DFT results

GFN1-xTB (tight binding) run on Ge3C in P3m1 (remark: without LO-TO splitting) finished: ω_max(Γ) = 500 1/cm
DFT-LDA run on ordered RbCl0.5I0.5 in R-3m finished: ΔHf = -1.93 eV atom⁻¹
PBE0 run on FePdAs2Se2 in P21, under an applied pressure of 5 GPa finished: computed smallest valence-to-conduction band gap at the same k-point = 2.035 eV
MACE-MPA-0 (machine-learned potential) run on ScGaO3 in R32 finished: elastic stiffness coefficient c44 = 68.35 GPa
DFT (PBEsol) run on ordered CuIn0.5Al0.5Se2 in I-4, -3% [100] uniaxial strain finished: strain energy = 2.790 meV atom⁻¹, uniaxial stress σ (positive in tension) = -1.251 GPa
DFT (PBEsol) run on A-type La2O3, under biaxial strain of +1.5% in the (0001) plane finished: ε⊥ (normal to the (0001) plane) = -1.959 %
revPBE run on W2MoSi6 in C2/m, +0.75% biaxial strain in the (001) plane finished: DOS near EF (about ±0.2 eV) = 0.087 states/eV per atom
DFT (PBE) run on CrRhGe in Ima2 finished: ΔHf = -0.24 eV atom⁻¹
DFT (PBEsol) run on Cu3CoNi2P3 in Amm2 (remark: doubtful: it includes the strain energy of another functional's geometry) finished: ΔHf = -0.31 eV atom⁻¹
SevenNet-l3i5 (machine-learned potential) run on Sc6GaN7 in Immm finished: Voigt–Reuss–Hill shear modulus = 123.3 GPa, Hill Young's modulus EH = 306.6 GPa
DFT (PBE) run on Co3PdGeSi3 in R3, -2.4% uniaxial strain along [0001] finished: volume = 12.0 Å^3/atom
DFT (PBEsol) run on ordered Ta0.5Nb0.5N in C2/m, under biaxial strain of +3% in the (001) plane finished: volume = 10.9 Å^3/atom
WC run on CsB3C5 in Amm2 finished: computed band gap = 0.00 eV
DFT (PBEsol) run on ZrPt3Si4 in Pm, under biaxial strain of +1.5% in the (001) plane finished: volume = 16.1 Å^3/atom
PBE+D3(BJ) run on CuPt-ordered Ga0.5Al0.5As finished: hole effective mass (harmonic mean over directions) = 0.160 m₀
bond-order (force field) run on ordered CdSe0.2Te0.8 in R3m finished: elastic stiffness coefficient c44 = 15.43 GPa, Poisson's ratio νH in the Hill approximation = 0.313, polycrystalline longitudinal sound velocity = 3.247 km s⁻¹, shear sound speed (polycrystalline) = 1.694 km s⁻¹, ΘD (elastic) = 176.5 K
DFT (PBEsol) run on Pb2SnTiO6 in P4mm, initially P4mm finished: computed band gap = 2.22 eV
DFT (PBE) run on Ti4Ge3C in Pm finished: volume = 17.1 Å^3/atom
r2SCAN meta-GGA run on CuAl5Se8 in F-43m finished: wavenumber of the lowest-lying optical phonon at the Brillouin zone centre (negative if imaginary) = 88.40 1/cm
HSE06 hybrid DFT run on B2NP in P-6m2, under an applied pressure of 2 GPa finished: computed band gap = 0.74 eV
DFT (PBEsol) run on Hf2N in P42/mnm, under biaxial strain of -1% in the (001) plane finished: DOS near EF (about ±0.2 eV) = 0.416 states/eV per atom, strain energy = 4.336 meV atom⁻¹, average in-plane stress (σxx + σyy)/2 (tensile > 0) = -4.642 GPa
DFT (PBEsol) run on ordered Ge0.5Si2.5N4 in Pm finished: computed smallest valence-to-conduction band gap at the same k-point = 4.148 eV
DFT (PBEsol) run on Pd2B in I4/mcm finished: calculated density = 10.76 g cm⁻³, mean nearest-neighbour (NN) spacing = 2.314 Å, cell parameter a = 5.358 Å, c-axis lattice parameter = 4.811 Å, average Pd-site bond length (15 nearest neighbors) = 2.708 Å; vs measured: Pd2B (anti-CaCl2 type, Pnnm): density = 9.93 g/cm³ (calculated from lattice constants, X-ray)
LAK run on RuAgCuIn in Pmmm finished: DOS near EF (about ±0.2 eV) = 0.704 states/eV per atom, mean Fermi velocity ⟨vF⟩ = 3.446 10⁵ m/s
DFT (PBEsol) run on C14 Laves phase TiFe2 in P63/mmc, +3% [11-20] uniaxial strain finished: cell parameter a = 4.634 Å, c-axis lattice parameter = 7.567 Å, calculated density = 7.386 g cm⁻³, mean nearest-neighbour (NN) spacing = 2.411 Å, smallest first-neighbour distance of iron = 2.253 Å, distance from Fe to its farthest first-shell neighbor = 2.448 Å; vs measured: unstrained TiFe2 (MgZn2 type, P63/mmc): a = 4.787, c = 7.815 Å (X-ray diffraction)
DFT (PBEsol) run on BAl3Sb4 in Pmm2, under an applied pressure of 4.5 GPa finished: computed band gap = 0.00 eV
DFT (PBE) run on BiPb2TaO6 in Fm-3m (remark: doubtful: it includes the strain energy of another functional's geometry) finished: ΔHf = -1.59 eV atom⁻¹
GFN1-xTB (tight binding) run on 3C-SiC in F-43m, [110] axis strained by +3%, remaining dimensions unchanged finished: strain energy = 12.49 meV atom⁻¹, uniaxial stress σ (positive in tension) = 11.59 GPa
MACE-MPA-0 (machine-learned potential) run on Mn3Co6Ga2Si in I4/mmm, under biaxial strain of -0.5% in the (001) plane finished: strain energy = 0.359 meV atom⁻¹, average in-plane stress (σxx + σyy)/2 (tensile > 0) = -0.995 GPa
GLLB-SC run on Bi4Ti3O12 in C2/m, under an applied pressure of 12 GPa finished: computed smallest valence-to-conduction band gap at the same k-point = 3.645 eV
r2SCAN+rVV10 run on Cu3Au-type HfIr3 finished: DOS near EF (about ±0.2 eV) = 0.631 states/eV per atom, mean Fermi velocity ⟨vF⟩ = 5.180 10⁵ m/s, Voigt–Reuss–Hill shear modulus = 174.2 GPa, Hill Young's modulus EH = 440.4 GPa, elastic stiffness coefficient c11 = 465.5 GPa, elastic stiffness coefficient c12 = 234.2 GPa
DFT (PBEsol) run on In3AsSb2 in P3m1, +1.5% biaxial strain in the (0001) plane finished: cell parameter a = 4.580 Å, c-axis lattice parameter = 10.95 Å, calculated density = 5.533 g cm⁻³, mean nearest-neighbour (NN) spacing = 2.745 Å, smallest first-neighbour distance of indium = 2.644 Å, distance from In to its farthest first-shell neighbor = 2.832 Å